DFT results

* O12Sc4TiZr2 (R-3): rigid-ion Morse (force field) arithmetic mean of the Voigt and Reuss shear moduli 109.5 GPa, isotropic Young's modulus in the Voigt–Reuss–Hill (VRH) scheme 282.0 GPa, c11 388.8 GPa, c12 160.5 GPa, c13 157.1 GPa, c33 286.8 GPa
* γ-BrCu: GFN1-xTB (tight binding) arithmetic mean of the Voigt and Reuss shear moduli 11.71 GPa, isotropic Young's modulus in the Voigt–Reuss–Hill (VRH) scheme 32.64 GPa, c11 60.08 GPa, c12 46.52 GPa, c44 16.89 GPa, ν (Hill average) 0.393 [experiment: C11 43.5 GPa, C12 34.9 GPa, C44 14.7 GPa]
* Na2H6SeSO10 (P1): MACE-MPA-0 (machine-learned potential) arithmetic mean of the Voigt and Reuss shear moduli 10.90 GPa, isotropic Young's modulus in the Voigt–Reuss–Hill (VRH) scheme 28.13 GPa, highest Γ-point phonon frequency of the simulation cell 3500 cm^-1, mixing energy relative to NaH3SO5 and NaH3SeO5 in the Cc structure 1.674 meV per atom, ν (Hill average) 0.290, longitudinal sound velocity v_l (polycrystalline) 4.060 km/s
* N2OTi2 (Cc): MACE-MPA-0 (machine-learned potential) arithmetic mean of the Voigt and Reuss shear moduli 90.82 GPa, isotropic Young's modulus in the Voigt–Reuss–Hill (VRH) scheme 236.8 GPa, ν (Hill average) 0.303, longitudinal sound velocity v_l (polycrystalline) 8.596 km/s, speed of sound (shear waves, polycrystal) 4.566 km/s, Θ_D (elastic) 690.4 K